{"formula": "In-site-doped InGaZnO4 (R3m, Zr/(Zr + In) = 6.25 at.%, N_Zr = 7.7×10²⁰ cm⁻³)", "case": "Ga and Zn on separate crystal planes, periodically arranged neutral dopants, cell fixed to the undoped r2SCAN one, spin-orbit interaction omitted", "xc": "TASK on r2SCAN geometries", "remark": "not checked against measurements", "mean energy of the lowest Zr d level in the conduction band (above the valence band edge) [eV]": 4.89, "bottom of the lowest Zr d level in the conduction band (above the valence band edge) [eV]": 4.78, "top of the lowest Zr d level in the conduction band (above the valence band edge) [eV]": 5.07, "filling of the lowest Zr d level in the conduction band [%]": 0.0, "share on Zr of the lowest Zr d level in the conduction band [%]": 60}